Calculated properties

According to rev-vdW-DF2, Ru(CH3C(O)CHC(CH2)O)(acac)2 adsorbed on Ru(10-11) (acac: acetylacetonate) (remark: close to its periodic image, so may depend on the cell's size) has a longest intra-adsorbate C-O bond length of 1.41 Å and an adsorbate C–H bond length of 1.15 Å.